compound  symmetry  method  result
PtCrSbO6  P42nm  r2SCAN+U  largest spin magnetic moment in an atom-centered sphere 2.41 μ_B; stabilization energy of the best altermagnetic state over the best competing magnetic state -2.6 meV per magnetic atom
YBi3Cr4O12  Pm  r2SCAN+U  largest spin magnetic moment in an atom-centered sphere 2.40 μ_B; avg. spin splitting (VBM − 1 eV to VBM) 0.034 eV; splitting between spin-up and spin-down bands averaged over the bottom 1 eV of empty states 0.019 eV; stabilization energy of the best altermagnetic state over the best competing magnetic state 2.4 meV per magnetic atom
Ba2AlCrTe5  Cmc2_1  r2SCAN+rVV10  largest spin magnetic moment in an atom-centered sphere 3.28 μ_B; stabilization energy of the best altermagnetic state over the best competing magnetic state -2.5 meV per magnetic atom
Cs2CrP3O10  P21/c  r2SCAN+U  largest spin magnetic moment in an atom-centered sphere 2.43 μ_B; avg. spin splitting (VBM − 1 eV to VBM) 0.005 eV; splitting between spin-up and spin-down bands averaged over the bottom 1 eV of empty states 0.005 eV; stabilization energy of the best altermagnetic state over the best competing magnetic state 0.0 meV per magnetic atom
Sc3NiZn  Cmcm  r²SCAN  largest spin magnetic moment in an atom-centered sphere 0.27 μ_B
MgCo2(PO4)2F2  P-1  r2SCAN+U  largest spin magnetic moment in an atom-centered sphere 3.05 μ_B
LaSc2Zn  Immm  r²SCAN  largest spin magnetic moment in an atom-centered sphere 0.23 μ_B
CsAg2CrCl8  P-1  r2SCAN+U+rVV10  largest spin magnetic moment in an atom-centered sphere 2.75 μ_B